Computed values

DFT-PBEsol run on Cu transport along the coincidence interface of Ir(111) with SiO₂(0001) (α-quartz, O-terminated), matched at 13:4 surface cells, rotated by 13.9°, SiO2 strained by -0.4% and -0.4% (remark: the same calculation in r2SCAN missed its lab check; an idealized interface) finished: segregation energy from its most stable site in bulk Ir (negative if bound) = -0.99 eV
RPBE run on H grain-boundary diffusion in the Σ = 11 (113)[11̄0] symmetric tilt GB of FCC Ir (remark: the same calculation in r2SCAN missed its lab check) finished: segregation energy from its most stable site in bulk Ir (negative if bound) = -0.39 eV
RPBE run on Re diffusion along the coincidence interface of Ir(111) with Ti-terminated TiN(111), matched at 16:13 surface cells, rotated by 13.9°, TiN strained by 0.8% and 0.8% (remark: the same calculation in r2SCAN missed its lab check; an idealized interface; metastable, as the host can rebuild around the defect; not relaxed in its magnetic state) finished: segregation energy from its most stable site in bulk Ir (negative if bound) = 0.16 eV
RPBE run on Th diffusion along the coincidence interface of Ir(111) with N-terminated wurtzite AlN(000-1), matched at 4:3 surface cells, rotated by 30°, AlN strained by 1% and 1% (remark: the same calculation in r2SCAN missed its lab check; an idealized interface) finished: segregation energy from its most stable site in bulk Ir (negative if bound) = -4.15 eV
DFT-r2SCAN run on H diffusion along the coincidence interface of Ir(111) with N-terminated WC-type TaN(0001), matched at 16:13 surface cells, rotated by 13.9°, TaN strained by 2.7% and 2.7% (remark: this method missed its lab check; an idealized interface) finished: segregation energy from its most stable site in bulk Ir (negative if bound) = -1.48 eV
RPBE run on S diffusion along the Ir(111)/Si-terminated 3C-SiC(111) coincidence interface, matched at 4:3 surface cells, rotated by 30°, SiC strained by 1.9% and 1.9% (remark: the same calculation in r2SCAN missed its lab check; an idealized interface) finished: segregation energy from its most stable site in bulk Ir (negative if bound) = -1.08 eV
DFT-PBEsol run on O diffusion along the coincidence interface of Ir(111) with Al-terminated α-Al2O3(0001), matched at 3:1 surface cells, rotated by 30°, Al2O3 strained by -1.1% and -1.1% (remark: the same calculation in r2SCAN missed its lab check; an idealized interface; the cell's two interfaces act on each other across the thin layer) finished: segregation energy from its most stable site in bulk Ir (negative if bound) = -1.86 eV